First-principles data

At the PBEsol on HSE06 geometries level, an Ag-on-Zn substitution paired with an In-on-Zn substitution in zinc(II) oxide (charge +1, spin 1/2, about C1 symmetry, nucleus: In with 4 O at 2.01 to 2.06 Å, part of the defect, 3.55 Å from the atom with the most spin) (remark: rough, as it's sensitive to the k-mesh; the isotropic part lacks core polarization) shows an isotropic ¹¹⁵In hyperfine coupling a of -1.44 MHz and an axial ¹¹⁵In hyperfine coupling b (A∥ = a + 2b) of -0.33 MHz.

According to r2SCAN on HSE06 geometries, a Be-on-In substitution in bixbyite indium sesquioxide (charge 0, spin 1/2, on the In site with 6 O at a mean 2.19 Å, about C1 symmetry, nucleus: In with 6 O at 2.11 to 2.25 Å, 2.25 Å from the atom with the most spin) (remark: a lower, rearranged state exists; the isotropic part lacks core polarization) has an isotropic ¹¹⁵In hyperfine coupling a of -63.5 MHz and an axial ¹¹⁵In hyperfine coupling b (A∥ = a + 2b) of -2.43 MHz.

At the r2SCAN on HSE06 geometries level, Be on Ga's site next to In on Ga's site in beta-Ga2O3 [C2/m] (charge +1, spin 1, on the Ga site with 4 O at a mean 1.84 Å and the Ga site with 6 O at a mean 2.00 Å, about C1 symmetry, nucleus: In with 6 O at 2.06 to 2.26 Å, part of the defect, 2.26 Å from the atom with the most spin) (remark: the isotropic part lacks core polarization) shows an isotropic ¹¹⁵In hyperfine coupling a of -43.8 MHz and an axial ¹¹⁵In hyperfine coupling b (A∥ = a + 2b) of -0.70 MHz.